First-principles data

tetragonal Ga2 Mg1 N4 Si1 (space group I4̄2m), vacancy on the gallium sublattice (V(Ga)) / r2SCAN with HSE06 band edges / emission linewidth at 300 K for electron capture by the -2 charge state 0.55 eV
monoclinic O8 V2 W1 (010) surface (space group Cm), outermost layer O8 V2 W1, subsurface O8 V2 W1, from the bulk band edges / HSE / E_vac − E_CBM 6.04 eV